Calculated properties

Task: estimate the DFT-r2SCAN result for the (101) surface of MnRh5In4 (P4/mmm) (6.2 Å film).
Answer: surface energy 2.01 J/m2

Task: estimate the r²SCAN+rVV10 result for PtLaSbO6 (11-20) (P312) (film 10.5 angstroms in thickness).
Answer: electron affinity 5.02 eV